LAK on r2SCAN geometries predicts that a Ga atom (neighbours O at 1.83, 1.85 and 1.85 Å; H at 1.68 Å; nearest metal In at 3.04 Å; 1.68 Å from the defect) at an O vacancy holding one H (charge +1; as H on metal; the missing O was bonded to 1 In, 1 Ga and 2 Zn; nearest metals Ga at 1.8 Å, Zn at 2.0 Å, Zn at 2.4 Å, In at 2.6 Å and Zn at 3.5 Å) in a-InGaZnO (In:Ga:Zn = 2:1:3) (remark: such values missed their lab check; a learned potential made the glass) has a gallium-71 quadrupolar coupling C_Q of -9.4 MHz and a quadrupolar asymmetry parameter η_Q of 0.47.

LC-ωPBE-D3(BJ)/SMD//B3LYP-D4 predicts that the reaction H2O2 + InCl2(AsH2)(H2O) → H2O + InCl2(OAsH2)(H2O) in aqueous solution (un-ionized molecules at 1 M in pure water, without explicit solvation) (remark: checked against only a few measurements) has a Δ_rG(25 °C) of -266.3 kJ mol⁻¹.

PBEsol on r2SCAN geometries predicts that one impact of a neutral 6.8 eV Xe atom on bare Pt(111) surface (projectile launched 45° from the normal, aimed to miss one top-layer platinum atom by 1.72 Å and another by 1.99 Å, 0 K substrate, taken when the projectile feels the strongest force) (remark: not checked against measurements; one trajectory, not a mean) has an E_pot − E_pot(slab at rest, projectile at ∞) of 1.66 eV.

r2SCAN+rVV10 gives the reaction Si-C + HCl → Si-Cl + H-C of one molecule with one Si-C bond in bridged organosilica glass (SiCOH) with 25% CH2 and 75% O bridges (simulated as Si32C16O48H32) (single site chosen for a low-energy transition state: bond length 1.87 Å, Si under attack with 2 O and 2 C neighbors, departing C with 2 H and 2 Si neighbors and angles to the bond of 108°, 108° and 120°) (remark: the glass is a bond-switching model) a ZPE correction to the energy of the unreacted molecule next to the bond (relative to the free gas and bare glass) of 0.06 eV, a zero-point correction to E_TS, with the free gas and the empty glass as reference of 0.09 eV and a zero-point vibrational energy correction to the reaction energy (isolated molecule and bare glass as reactants) of 0.18 eV.

CCSD(T)//ωB97X-D3(BJ) gives the gas-phase dissociative ionization e⁻ + Nb(NEt2) → Nb⁺ + NEt2 + 2 e⁻ (remark: not checked against measurements; an atom's spin-orbit lowering may be too small) a minimum energy thermochemically required for the reaction at 0 K of 10.31 eV.

scalar-relativistic LDA gives a free pair of neutral palladium and rhenium atoms (lowest-lying state found, measured from the free-atom dissociation limit) (remark: not checked against measurements) a two-body interaction energy at 0.4 Å separation of 7738.9 eV, a two-body interaction energy at 0.45 Å separation of 5348.7 eV, a two-body interaction energy at 0.5 Å separation of 3780.9 eV, a two-body interaction energy at 0.6 Å separation of 2039.0 eV, a two-body interaction energy at 0.7 Å separation of 1164.3 eV and a two-body interaction energy at 0.8 Å separation of 675.6 eV.

transition-state theory on HSE06-D3(BJ)//r2SCAN+rVV10 with a CCSD(T) cluster correction gives the etch step (*Si)GeHF2 + HCl(g) → *SiH + GeHClF2(g) (HCl breaking the last Ge-Si back bond) on H-terminated Si(111) (one H per surface Si atom) (simulation cell of 1.15 nm²) (remark: r2SCAN+rVV10 missed its lab check on barriers) a log10 reaction rate (s⁻¹ per free site, from gas, 1 Torr, 25 °C) of -27.7, a log10 reaction rate (s⁻¹ per free site, from gas, 1 Torr, 250 °C) of -14.7, a log10 reaction rate (s⁻¹ per free site, from gas, 1 Torr, 600 °C) of -7.7, a log10 of the elementary-step rate constant in s⁻¹ from the adsorbed state at T = 25 °C of -22.0 and a log10 of the elementary-step rate constant in s⁻¹ from the adsorbed state at T = 250 °C of -7.6.

DFT-PBEsol gives the band of the Si-O stretch of OH bonded to Si (mixed with the bend of CH bonded to two C and Hf; motion of the slab's own bonds; the lower in wavenumber of 2 such; 2 modes per cell) at the reacting site after the step O-H* + HfCp(NMe2)3 → O-Hf(C5H5)(NMe2)2* + HNMe2 on hydroxylated (101) face of α-cristobalite SiO2 with 4.9 OH nm⁻² present as single silanols (in-plane cell area of 1.6 nm²) (remark: not checked against measurements; the product may have lower forms) an IR intensity per cell with the field normal to the surface of 87 km/mol.

HSE06 on r2SCAN+rVV10 geometries gives antipolar orthorhombic (Pbca) Hf0.5Zr0.5O2 with Ce on 6.25% of the cation sites (clamped to the polar phase's (111) plane at +2% biaxial strain, in its own lowest orientation, one quasi-random Hf15Zr15Ce2O64 cell) (remark: not checked against measurements) an energy referenced to the polar Pca21 film of 0.8 meV per formula unit.

ωB97M(2)//PBE0-D3(BJ) predicts that the gas-phase reaction Ti(NEt2)(OMe)3 → TiH(OMe)3 + EtN=CHMe (remark: not checked against measurements) has a reaction enthalpy change, ΔH_rxn (298 K) of 167.7 kJ mol⁻¹.

r2SCAN on HSE06 geometries predicts that an oxygen–nitrogen defect pair (O_C–N_C) in 4H-silicon carbide (4H polytype, charge 0, spin 1/2, on the hexagonal site of C and the quasi-cubic site of C, about Cs symmetry, nucleus: N with 3 Si at 1.78 to 1.79 Å, part of the defect, 2.73 Å from the atom with the most spin) (remark: this charge is never the stable one; in a test radical the isotropic part was over 25% off the all-electron value) has a ¹⁴N isotropic hyperfine coupling constant of 36.5 MHz and an axial part b of the ¹⁴N hyperfine interaction (A∥ = a_iso + 2b) of 2.84 MHz.

optB88-vdW//rev-vdW-DF2 gives CCHCHC(ads) → CHCHC(ads) + C(ads) on Ru(10-11) (remark: not checked against measurements) a surface reaction energy ΔE, each adsorbate in its own cell of -0.07 eV.

RPBE//rev-vdW-DF2 gives Si-terminated MnP-type RhSi(011) with an adlayer of CH3O (axes b < a < c) (in-plane cell area 1.58 nm²) (remark: not checked against measurements; the surface itself rearranges) a ΔE_f per adsorbate at θ = 6.3 nm⁻² (ref. CH4(g), H2O(g), H2(g)) of 0.72 eV, a ΔE_f per adsorbate at θ = 7.6 nm⁻² (ref. CH4(g), H2O(g), H2(g)) of 0.95 eV, a ΔE_f per adsorbate at θ = 8.8 nm⁻² (ref. CH4(g), H2O(g), H2(g)) of 1.16 eV and a ΔE_f per adsorbate at θ = 10.1 nm⁻² (ref. CH4(g), H2O(g), H2(g)) of 1.36 eV.

r2SCAN+rVV10 gives tetragonal (P42/nmc) ZrO2 co-doped with Gd on 12.5% and Si on 6.25% of the cation sites, with compensating vacancies on 3.12% of the O sites (zero external stress, random alloy modelled by one Zr26Gd4Si2O62 SQS) (remark: this method missed its lab check; the tetragonal cell is distorted, and is tetragonal only on average) a one third of the trace of the static dielectric tensor at fixed strain of 30.6, a smallest principal component of the clamped static dielectric tensor of 25.0, a middle principal static relative permittivity at fixed strain of 32.6 and a largest principal static ε_r at constant strain of 34.3.

ωB97M-V//ωB97X-D3(BJ) predicts that the gas-phase dissociative electron attachment e⁻ + PH2(OSiMe3) → PH2⁻ + OSiMe3 (remark: not checked against measurements) has a minimum energy thermochemically required for the reaction at 0 K of 2.76 eV.

HISS predicts that a phosphorus-for-silicon substitution (P_Si) in HfSiO4 (hafnium silicate) (I4_1/amd) (net spin moment: 0 μB for charge -1, 1 μB for charge -2) (remark: it has rearranged away from the named sites; one charge is never the lowest (negative U)) has a generalised configuration coordinate offset ΔQ between the -1 and -2 charge states of 3.82 amu^½ Å and a ΔR_max between charge states -1 and -2 of 0.45 angstrom.